First-principles data

ordered Hf0.8Zr0.2Se2 (C2/m), two-dimensional (2D) nanosheet, 1-layer slab; PBE+D3(BJ); ionisation energy: 5.47 eV
ZrGeO4 (I-4m2), (100) surface, 3.9 Å film; DFT-PBEsol; ionisation energy: 7.75 eV
CuLiO (110) (I4/mmm), film 18.1 angstroms in thickness; DFT-PBEsol; ionisation energy: 3.95 eV
rutile GeO2 (101) (P42/mnm), film 9.7 angstroms in thickness; DFT (LDA); ionisation energy: 7.51 eV
half-Heusler GeHfPt (110), film 10.8 angstroms in thickness; DFT-PBEsol; ionisation energy: 4.30 eV
hexagonal GeSb2Te4, two-dimensional (2D) nanosheet, 2 monolayers; rev-vdW-DF2; ionisation energy: 4.74 eV
CdMoO6Te (P-421m), two-dimensional (2D) nanosheet, 2 monolayers; PBE+D3(BJ); ionisation energy: 8.04 eV
KCaCO3F (P-6m2), (11-20) surface, 5.2 Å film; DFT-PBE; ionisation energy: 5.58 eV